Simulation summary

transition-state theory on r²SCAN+rVV10 with PBEsol's prefactor run on a single V adatom on Ru(10-10) (remark: this method missed its lab check on barriers; the slab's magnetism may be an artefact) finished: Γ_hop per path in the easiest direction at 25 °C = 6.2e+07 s⁻¹, Γ_hop per path in the easiest direction at 100 °C = 5.7e+08 s⁻¹, Γ_hop per path in the easiest direction at 250 °C = 7.2e+09 s⁻¹, Γ_hop per path in the easiest direction at 400 °C = 2.9e+10 s⁻¹
r2SCAN meta-GGA run on amorphous oxide with a metal composition of In:Ga:Zn = 1:2:1, Zn atom (bonded to 4 O; 3.95 Å from the defect) at interstitial H (charge -1; as a hydroxyl; nearest metals In at 2.6 Å, In at 2.6 Å, Ga at 2.7 Å, Ga at 2.8 Å and Ga at 3.0 Å) (remark: such values missed their lab check; a learned potential made the glass; metals trap two of the electrons, and in HSE06 such forms are almost never as stable as charge +1; includes a lasting rearrangement of the glass) finished: ⁶⁷Zn quadrupolar coupling constant C_Q = 39.8 MHz, ηQ = 0.28
PBEsol ΔSCF on HSE06 geometries run on SiO2 on Si(110), O atom (bonded to 2 Si at 1.64 to 1.67 Å with an angle of 141°; 2.6 Å from the defect's centre; 0.4 Å into the Si from the interface) at a Si vacancy (charge -1; spin moment 1 μB; 2.9 Å into the Si from the interface) in a stack (remark: atoms' shifts narrowly missed their lab check; one small model of the interface; includes this model's interface dipole) finished: initial-state term of the O 1s XPS chemical shift, measured from the mean peak position within the amorphous SiO2 layer of the model without the defect = -0.01 eV, O 1s final-state shift, referenced to the mean peak position in the interior of the pristine amorphous SiO2 = -1.32 eV
RPBE on rescaled r²SCAN geometries run on Ti2N (P4_2/mnm), bromine trapped by the nitrogen vacancy, vacancy creation plus Br insertion beside 6 Ti, HBr dissociating to supply Br and give off H2, removed N at the pure element's chemical potential (remark: not checked against measurements) finished: solution energy E_sol excluding zero-point energy = 6.67 eV, zero-point-corrected dissolution energy (zero-point term from r²SCAN) = 6.70 eV
rev-vdW-DF2 run on clean Si(001)-2×1, band of the Ge-Si stretch of SiH2 bonded to Cl and Ge (one mode per cell) at the reacting site after the step SiH3Cl(g) → SiH2Cl* + H* (at neighbouring atoms of two dimers in one row (bare Si and bare Ge)), 2.4 nm² cell (remark: not checked against measurements; the product may have lower forms) finished: IR band intensity per simulation cell (electric field along the surface normal) = 0.1 km/mol
ωB97M-V without VV10//ωB97X-D3(BJ) run on gaseous InCl2(hmds), name: (bis(trimethylsilyl)amido)dichloroindium (remark: not checked against measurements) finished: static isotropic electronic polarizability α_iso = 28.1 Å^3
DFT (PBEsol) run on a single Ni adatom on W(110) under 1.5% of biaxial compression (remark: the same calculation in r2SCAN+rVV10 missed its lab check on metal adatoms) finished: adatom adsorption energy, E_ads = E(slab+atom) − E(slab) − E(atom) = -5.433 eV
ωB97M-V/SMD//B3LYP-D4 run on hydrolysis of the Si–O bond in SiF3-OTi(OH)3 (titanium silicate cluster model) by water in aqueous solution, neat H₂O, associative path, 3 added explicit H₂O (remark: this method missed its lab check; the change with temperature is unreliable; the vibrations don't confirm a saddle; the metal has fewer neighbors than in many solids, so may react far more easily than its film; the metal may hold too few waters; forms with a further bridge, which can be much lower, were left out) finished: Gibbs energy of activation at 80 °C taken as the largest increase from the reactants or any preceding minimum = 50.3 kJ mol⁻¹, log₁₀(k_TST/s⁻¹) per bond (pure H₂O, 80 °C) = 5.4, Gibbs energy of activation at 160 °C taken as the largest increase from the reactants or any preceding minimum = 63.3 kJ mol⁻¹, log₁₀(k_TST/s⁻¹) per bond (pure H₂O, 160 °C) = 5.3
BEEF-vdW + harmonic transition-state theory on rescaled rev-vdW-DF2 geometries and vibrations run on outward S diffusion at the C49-TiSi2(021) surface with Si termination, axes a < c < b, 1.2 S atoms/nm², from its most stable site 2.37 to 4.73 Å deep to that up to 2.37 Å deep (remark: not checked against measurements; the real surface would probably be partly covered by its own adatoms; metastable, as a structure with a displaced host atom lies over 1 eV lower) finished: log10 of the rate coefficient in 1/s at 200 °C = 2.4, log10 of the rate coefficient in 1/s at 300 °C = 4.3, log10 of the rate coefficient in 1/s at 400 °C = 5.6
HSE06 hybrid DFT run on m-HfO2, (Nb_Hf + Ca_Hf) complex, charge 0, spin 1/2, about C1 symmetry, nucleus: Ca with 7 O at 2.21 to 2.40 Å, part of the defect, 2.27 Å from the atom with the most spin (remark: this charge is never the stable one) finished: ⁴³Ca nuclear quadrupole coupling constant = -1.75 MHz, quadrupolar asymmetry parameter ηQ = 0.28, site spin magnetisation (Voronoi-cell integration) = -0.001 electrons, d contribution to the site's PAW-sphere spin magnetisation = -0.001 electrons
r²SCAN+rVV10//rev-vdW-DF2 run on Al(CH3CH(CH2)CH3)2(N(CH3)2) adsorbed on Al-terminated D023-ZrAl3(110) (remark: the same calculation in rev-vdW-DF2 missed its lab check on binding energies; some starts fell apart, so it may be short-lived) finished: harmonic Gibbs free energy of adsorption at 10 Pa and 200 °C = -0.60 eV, harmonic Gibbs free energy of adsorption at 10 Pa and 300 °C = -0.29 eV, harmonic Gibbs free energy of adsorption at 10 Pa and 400 °C = 0.02 eV
HSE06 hybrid DFT run on α-Al2O3 (R-3c), C on Al's site, net spin 1 μB at charge -2 and 2 μB at charge -3 (remark: one charge is never the lowest (negative U); the spin is unsure; such energies were too low in their lab check) finished: vertical transition energy for radiative electron capture, initial charge state -2 = 0.27 eV, optical ionization energy (vertical) for electron detrapping from charge -3 = 3.69 eV, classical (Franck-Condon) emission energy for radiative hole capture at charge -3 = 4.42 eV, E_opt (vertical), hole photoionization to the valence band from charge -2 = 7.84 eV